| Crystal | Space group | Method | Result |
|---|---|---|---|
| orthorhombic Ni₃Co₄Pt | Pmm2, orthorhombic | DFT (PBEsol) | density of states within about 0.4 eV of the Fermi level 1.171 states/eV per atom; spin polarisation near the Fermi level -62.65 %; largest spin moment on one atom 1.774 μB |
| SnSTe | Imma | DFT (PBEsol) | density of states within about 0.4 eV of the Fermi level 0.275 states/eV per atom |